DFT results

| Formula | Case | Method | Remark | Result |
|---|---|---|---|---|
| the gas-phase reaction vtms → Si(CH3)2(CHCH2) + CH3 | vtms: vinyltrimethylsilane, SiC5H12 | rev-vdW-DF2//PBE0-D3(BJ) | - | reaction enthalpy at 298 K 358.0 kJ/mol |
| gas-phase insertion Si(CH3)3(N(CH3)2) + SiH2 → CH3N(CH3)Si(CH3)2SiH2CH3 | - | PW6B95-D3(BJ)//ωB97X-D3(BJ) | - | reaction enthalpy at 298 K -220.1 kJ/mol |
| gas-phase reaction W(NtBu)2(OtBu)2 → W(NtBu)2(OH)(OtBu) + Me2C=CH2 | - | PBE0-D3(BJ) | not checked against measurements | reaction enthalpy at 298 K 81.5 kJ/mol; reaction entropy at 298 K and 1 bar 200 J/(mol K) |
| gas-phase abstraction Cu(iPr-amd) + CH3 → Cu(CH3CH(CH3)NC(CH3)NC(CH3)CH3) + CH4 | iPr-amd: N,N'-diisopropylacetamidinate | PW6B95-D3(BJ)//ωB97X-D3(BJ) | the same calculation in ωB97M-V missed its lab check on transition metals' reaction enthalpies | reaction enthalpy at 298 K -113.4 kJ/mol |
| gas-phase oxidative addition CoCp(CO) + SiH4 → CoH(SiH3)Cp(CO) | - | CCSD(T)//ωB97X-D3(BJ) | the same calculation in ωB97M-V missed its lab check on transition metals' reaction enthalpies; a large T1 diagnostic | reaction enthalpy at 298 K -127.0 kJ/mol |
| gas-phase reaction Ni(acac)2 + H2O → Ni(OH)(acac) + Hacac | acac: acetylacetonato | CCSD(T)//PBE0-D3(BJ) | not checked against measurements; a ground state's spin is unsure | reaction enthalpy at 298 K 130.4 kJ/mol |
| gas-phase reaction Al(dmap)I2 → Al(CH3N(CH2)CH2CH(CH3)O)I + HI | dmap: 1-dimethylamino-2-propoxide | ωB97M-V//PBE0-D3(BJ) | not checked against measurements | reaction enthalpy at 298 K 276.6 kJ/mol |
| gas-phase abstraction Ru(EtCp)(dmpd) + CH3 → Ru(cyclo[C(CH2CH2)CHCHCHCH])(dmpd) + CH4 | dmpd: 2,4-dimethylpentadienyl | ωB97M-V//ωB97X-D3(BJ) | this method missed its lab check on transition metals' reaction enthalpies | reaction enthalpy at 298 K 31.4 kJ/mol; Gibbs energy of reaction at 100 °C and 1 bar 36.3 kJ/mol; Gibbs energy of reaction at 200 °C and 1 bar 37.7 kJ/mol; Gibbs energy of reaction at 300 °C and 1 bar 39.1 kJ/mol; Gibbs energy of reaction at 400 °C and 1 bar 40.6 kJ/mol |
| gas-phase reaction Rh(allyl)(C2H4)2 + H2 → RhH(C2H4)2 + propene | - | ωB97M-V//PBE0-D3(BJ) in PySCF | not checked against measurements | reaction enthalpy at 298 K 63.0 kJ/mol |
| gas-phase reaction ZnBr2 + H2O → ZnBr(OH) + HBr | - | ωB97M-V//PBE0-D3(BJ) | not checked against measurements | reaction enthalpy at 298 K 102.0 kJ/mol; Gibbs energy of reaction at 298 K and 1 bar 98 kJ/mol; Gibbs energy of reaction at 500 K and 1 bar 94 kJ/mol; Gibbs energy of reaction at 700 K and 1 bar 90 kJ/mol |
| the gas-phase protolysis CuCl + (CH3)2NNH2 → Cu(CH3N(CH3)NH) + HCl | - | CCSD(T)//ωB97X-D3(BJ) | the same calculation in ωB97M-V missed its lab check on transition metals' reaction enthalpies | reaction enthalpy at 298 K 104.3 kJ/mol |
| gas-phase conversion of AlF<sub>3</sub> to Al(SiH<sub>3</sub>)F<sub>2</sub> via silylation by SiH<sub>4</sub> with release of HF | - | PW6B95-D3(BJ)//ωB97X-D3(BJ) | not checked against measurements | reaction enthalpy at 298 K 158.2 kJ/mol |